Calculated properties

crystal & space group & case & functional & remark & result \\
\hline
β-Si₃N₄(0001) slab with 6.0 NH₂ and 6.0 NH surface sites per nm² & - & reaction N-Zr(NMe2)3* + NH3 + NH3 → N-Zr(NH2)(NMe2)2* + HNMe2 + NH3 (co-reactant's ligand exchange; following N-H* + Zr(NMe2)4 → N-Zr(NMe2)3* + HNMe2; the grafted Zr is bonded to one NH and one NH2 of the surface), 1.50 nm² surface cell & RPBE//r2SCAN+rVV10 & not checked against measurements; includes a rearrangement of the surface & co-adsorption energy of both molecules before reaction (negative if bound) -0.29 eV \\
homogeneous gas reaction WBr₅ + GeH₃ → WBr₄ + GeH₃Br (abstraction route) & - & - & ωB97X-D3(BJ) & - & Hirshfeld charge on the W in the first product 0.36 e; Ge-Br distance (new bond in the second product) 2.30 Å; Ge-Br Mayer bond order (new bond in the second product) 1.01; Hirshfeld charge on the Ge in the second product 0.30 e \\
bare wurtzite ZnO(10-10) & - & reaction InMe3 → InMe2* + Me* (dissociative adsorption), 1.34 nm² cell & rev-vdW-DF2//r2SCAN+rVV10 & not checked against measurements & adsorption energy before reaction (negative if bound) -1.64 eV; reaction energy (from the separated reactants to the product) -1.73 eV \\
(Y,Mo)-codoped HfO₂ in the non-polar Pbcn phase, with Y on 6.25% and Mo on 3.12% of cation sites & - & stress-free, Hf₂₉Y₂MoO₆₄ SQS supercell, one configuration & r2SCAN+rVV10 & - & effective coordination number of O 2.8; mean bond length of O 2.073 Å \\
InGaZnO4 & P2/m & Sn on In's site next to W on In's site, with its cations ordered, on the In site with 6 O neighbours at a mean 2.19 Å and the In site with 6 O neighbours at a mean 2.19 Å, net spin 1 μB at charge +3 and 2 μB at charge +2, in a metastable form at charge +3 & HISS & the pair isn't bound at some charges; such values missed their lab check & emission width at 0 K (hole capture at charge +2) 0.49 eV \\
reaction Ir(hfac)(CO)2* → Ir(CO)2* + hfac* on Ir(211) precovered with 7.7 O per nm² & - & 1.82 nm² cell, hfac: hexafluoroacetylacetonate & harmonic transition-state theory on r2SCAN+rVV10//rev-vdW-DF2 & the same calculation in rev-vdW-DF2 missed its lab check on clean surfaces' barriers; may be too fast, as any rise to the separated fragments isn't counted & log10 of the forward rate constant in s⁻¹ (200 °C) 3.0; log10 of the forward rate constant in s⁻¹ (300 °C) 4.9; log10 of the forward rate constant in s⁻¹ (400 °C) 6.2; log10 of the reaction probability per collision from the gas (300 °C, if the layer doesn't block it) 0.0 \\
amorphous Ga-Zn oxide (Ga:Zn = 5:1) & - & O atom (bonded to 2 Ga and 1 Zn; 3.77 Å from the defect) at interstitial H (charge +1; as a hydroxyl; nearest metals Ga at 2.4 Å, Ga at 2.5 Å, Ga at 2.5 Å, Zn at 3.0 Å and Ga at 3.1 Å) & DFT-r2SCAN & such values missed their lab check; a learned potential made the glass & quadrupole coupling C_Q of ¹⁷O 6.26 MHz; field-gradient asymmetry η 0.09 \\
monoclinic zirconium dioxide & P2₁/c, No. 14 & Mg_Zr-Si_Zr, charge -1, spin 1/2, about C1 symmetry, nucleus: Mg with 7 O at 2.04 to 2.42 Å, part of the defect, 4.79 Å from the atom with the most spin & DFT-HSE06 & this charge is never the stable one; the isotropic part lacks core polarization & principal ²⁵Mg hyperfine value (smallest in size) 0.01 MHz; principal ²⁵Mg hyperfine value (middle in size) 0.01 MHz; principal ²⁵Mg hyperfine value (largest in size) -0.23 MHz \\
cubic boron arsenide & - & Ti_B, spin magnetic moments of 1 and 2 μB in charge states 0 and -1, respectively & DD-r2SCAN & such values missed their lab check & emission width at 0 K (electron capture at charge 0) 0.07 eV; emission width at 0 K (hole capture at charge -1) 0.07 eV \\
amorphous oxide of In and Zn in the atomic ratio 2:1 & - & O atom (neighbours Zn at 1.99 Å (which has 4 O), In at 2.10 Å (5 O), In at 2.15 Å (5 O)), undefected host, quenched structure no. 1, broadening width 1 eV, energies corrected to reproduce the experimental peak in ZnO & LAK with a full core hole on r2SCAN geometries & not checked against measurements; a learned potential made the glass & peak cross-section of the O K-edge absorption (1st of 4 peaks) 0.83 Mb; peak cross-section of the O K-edge absorption (2nd of 4 peaks) 0.77 Mb; peak cross-section of the O K-edge absorption (3rd of 4 peaks) 0.57 Mb; peak cross-section of the O K-edge absorption (4th of 4 peaks) 0.39 Mb \\
rhombohedral Bi2Te3 & R-3m & Na on Bi's site & r2SCAN+rVV10 & - & distance from the Na atom to its nearest neighbour, Te (charge -2) 3.11 Å; displacement of the Na atom from the lattice site (charge -2) 0.03 Å \\
wurtzite BeO & P63mc & Br on O's site & G0W0 from r2SCAN + r2SCAN relaxation energies & a charge may not be stable; the host's gap may be too narrow; the carriers probably lie mostly on the host's atoms; not converged with the cell's size; not checked against measurements & transition level above valence band (0/-1) 9.23 eV \\
Mn 5-atom cluster supported on TiN(111) with a complete O layer occupying the next layer of N sites & - & unreacted with the surface & RPBE & the same calculation in r2SCAN+rVV10 missed its lab check; an idealized termination & energy of the heaped or upright form less the flat-lying form -0.41 eV \\
amorphous In-Ga-Zn oxide (In:Ga:Zn = 3:1:1) & - & Ga atom (bonded to 4 O; 3.73 Å from the defect) at interstitial H (charge +1; as a hydroxyl; nearest metals Zn at 2.4 Å, In at 2.6 Å, In at 2.7 Å, In at 2.8 Å and In at 3.4 Å) & HSE06 on r2SCAN geometries & such values missed their lab check; a learned potential made the glass & quadrupole coupling C_Q of ⁷¹Ga -17.7 MHz \\
extra hydrogen atom in an interstitial position near the boundary between HfO₂ (amorphous) and WSe₂ (monolayer) & - & site 0.4 Å deep in the WSe₂ monolayer from interface 2, bound to 1 O (charge +1) or to 2 Hf (charge -1) & HSE06+D3(BJ) & one site in one model; shallow levels aren't counted & stable charge across the gap of monolayer WSe2 1 e \\
InF₃(011̄2) slab & - & top In atom (originally bonded to 6 F) carrying 2 CH3CN, surface unit cell of 1.17 nm² & r2SCAN+rVV10 & a state may be metastable & Bader charge of the In atom 2.20 e; total Bader charge of the ligands 0.23 e; outward displacement of the In atom 0.09 Å; length of the In atom's shortest bond to the surface 2.05 Å; number of the In atom's remaining bonds to the surface 4 \\